Calculated properties

Compound  Symmetry  Method  Electron-phonon coupling strength λ  Average distance an electron travels between collisions at 300 K [nm]
Ti2MoAl3  Cmmm, orthorhombic  r²SCAN  0.428  5.661
Pt2IrZn  Cmmm, orthorhombic  r²SCAN  0.383  7.907
WV  Fd-3m  GGA-PBEsol  0.405  8.989
CaZnAuAl  Cmc21  r²SCAN  0.439  7.969